DFT results

HfMoSn4 (P4/nbm) by DFT (r2SCAN) => volume 22.5 Å³ per atom
pyrite-type OsSe2 by DFT (r2SCAN) => density 10.84 g/cm³, energy above competing phases -269 meV/atom, cohesive energy 4.66 eV/atom [experimental value: cohesive energy 4.42 eV per atom (heats of formation)]
Be2SiO4 (I-4) by DFT (r2SCAN) => density 3.07 g/cm³, cohesive energy 6.28 eV/atom [experimental value: Be2SiO4 (phenakite, R-3): density 2.95 g/cm³ (single crystal)]
HgIBr (Pmmn) by an optimally tuned hybrid (PBE-based) => tuned share of exact exchange at short range 39.6 %, spread of the Wannier function that it's tuned on 2.40 Å²